We ran r²SCAN ΔSCF on r²SCAN+rVV10 geometries on an O atom (bonded to Ru, and to Ir of the surface; one of 3 alike) of intact adsorbed RuO4 on Ir(111)-(2×2)-O (θ = 1/4, fcc sites) (adsorbed at an areal density of 0.98/nm²) (remark: not checked against measurements; a bond of the surface opens) and found that its O 1s binding energy shift relative to O bonded to Ru in gas-phase RuO₄ (work function of the adsorbate-free surface added) is -4.01 eV, its initial-state component of the O 1s binding energy shift with respect to O bound to Ru in gaseous RuO₄, vacuum-referenced by adding the adsorbate-free surface's work function is -0.51 eV and its core-hole screening part of the O 1s CLS relative to O bonded to Ru in an isolated RuO₄ molecule, with the pre-adsorption surface work function added to the binding energy is -3.50 eV.
When an O atom (bonded to 3 Si at 1.76 to 1.85 Å; 1.8 Å from the defect's centre; 4.3 Å into the amorphous SiO2 from the interface) at a Si dangling bond (backed by three O) (charge +1; 3.4 Å into the amorphous SiO2 from the interface) in a stack of SiO2 on Si(001) is calculated with HSE (remark: one small model of the interface), the ground-state O partial charge from intrinsic atomic orbitals is -0.86 e.
We ran r²SCAN on Ca-Ge co-doped wurtzite AlN with 4.17% Ca and 4.17% Ge on the cation sites (relaxed lattice parameters and positions (zero stress), one Al₄₄Ca₂Ge₂N₄₈ SQS, no configurational averaging) (remark: the same calculation in r2SCAN+rVV10 missed its lab check) and found that its k_t² is 6.4 %.
When the reaction O-H* + SiHCl3 → O-SiHCl2* + HCl on methylated a-SiO₂ (SiOCH model) with 2.8 Si-CH₃ and 1.4 OH per nm² (1.45 nm² supercell) is calculated with r²SCAN+rVV10 (remark: one patch of a glass that a learned potential made; the slab may have a lower form), the Si-O distance of the bond formed in the reaction, in the product geometry is 1.61 Å.